At the rev-vdW-DF2//r²SCAN+rVV10 level, the etch step (*O)3Si(NH2) + HF(g) → (*O)3SiF + NH3(g) (HF replacing NH2) on low-cristobalite SiO2(101) with 4.9 NH2 per square nanometre (simulation box with 1.63 nm² in-plane area) (remark: not checked against measurements; the surface is metastable, as it has a lower form) shows an E_ads of the reactant (negative if bound) of -0.66 eV, a ΣE(isolated products) − ΣE(isolated reactants) of -0.59 eV, a ΔEr for the most favorable site identified (isolated reactants → isolated products) of -0.75 eV, a ΔE_rxn from isolated reactants to adsorbed products (before desorption) of -0.93 eV and an E_des of the gaseous product of 0.35 eV.